Computed values

MgZr2Cu6 (P6/mmm, No. 191) by r2SCAN → bare Drude plasma energy 4.78 eV, minimum principal-axis bare plasma energy ħω_p,min 4.17 eV, lowest plasmon energy 13.96 eV, −ε_1/ε_2 at 633 nm 0.69, solar absorptance α_s (opaque) 33 %, visible light transmittance of a 10 nm film 31 %
Ca2Pt3AuZn4 (P-4m2, No. 115) by r2SCAN → bare Drude plasma energy 4.72 eV, lowest plasmon energy 10.40 eV, −ε_1/ε_2 at 633 nm 0.45, solar absorptance α_s (opaque) 33 %, visible light transmittance of a 10 nm film 26 %, width of the energy range where the principal components of Re ε differ in sign 0.00 eV